DFT results

According to B2GP-PLYP-D3(BJ)//ωB97X-D3(BJ), the gas-phase dissociative ionization e⁻ + GeMe2F2 → GeMeF2 + CH3⁺ + 2 e⁻ (remark: not checked against measurements) has a thermochemical threshold energy at 0 K of 13.25 eV.
At the PBE0-D3(BJ)//ωB97X-D3(BJ) level, the gas-phase dissociative ionization e⁻ + SiH3(OMe) → SiH2(OMe)⁺ + H + 2 e⁻ (remark: not checked against measurements) shows a thermochemical threshold energy at 0 K of 10.83 eV.
At the r²SCAN+rVV10 level, rearranged F-containing amorphous SiO2 after adsorption of 4.1 HF/nm² (1.45 nm² cell) (remark: a rebuilt layer, which a real surface needn't reach; from a provisional projection; one patch of a glass that a learned potential made) shows a mean ICOHP of the intact back bonds to Si before the modification (surface O bonded to 1 H of the added atoms) of -9.04 eV and a mean ICOHP of the intact back bonds to Si after the modification (surface O bonded to 1 H of the added atoms) of -9.24 eV.
At the r²SCAN with HSE06 band edges level, a substitutional Ge impurity at the Te site in paratellurite (tellurium dioxide) (remark: the host's gap may be too narrow) shows a transition level above valence band (0/-2) of 2.60 eV and a transition level below conduction band (0/-2) of 1.57 eV.
At the RPBE level, Si-for-Mo substitution at the (114)[1-10] symmetric tilt grain boundary in MoSi2 with the C11b structure (one antisite atom per 0.81 nm²) (remark: not checked against measurements; the fracture surfaces are metastable) shows a Rice-Wang change in the work of separation per antisite atom (negative if embrittling) (antisite atom left where the cleavage finds it) of -3.24 eV.
At the ωB97M-V/C-PCM//B3LYP-D4 level, the aqueous oxidation of the Ge-Ge bond of GeH2(GeH3)-GeH3 (a cluster model of germanium) by H2O2 with H3O⁺ (3 further explicit waters, etchant at 1 mol/L, its parts already together, one-step oxidation) (remark: this method missed its lab check) shows a Gibbs energy of the reactant complex relative to the separated reactants (25 °C) of 38.5 kJ/mol and a Gibbs energy of the product complex relative to the separated reactants (25 °C) of -332.1 kJ/mol.
At the PBEsol on rescaled r²SCAN geometries (VASP) level, the Sb vacancy at the intrinsic stacking fault on (111) in InSb in F-43m (charge +1) (remark: not checked against measurements; the reference site may not be converged; uncertain by about 0.005 eV from the potential step across the fault) shows a segregation energy (on the site nearest the fault plane, negative if bound, from the side of the polar fault on which the guest's energy is lower) of -0.056 eV.
According to RPBE ΔSCF on r²SCAN+rVV10 geometries, an O atom (bonded to Ti of the surface) of the adsorbed product of the step RuO4 → RuO3* + O* on clean TiN(100) surface (coverage 0.86 per nm²) (remark: not checked against measurements; may be in another magnetic state; the product may have lower forms) has a core-level O 1s binding-energy shift (relative to O bonded to Ru in gaseous RuO4, after adding the adsorbate-free surface's work function) of -7.75 eV.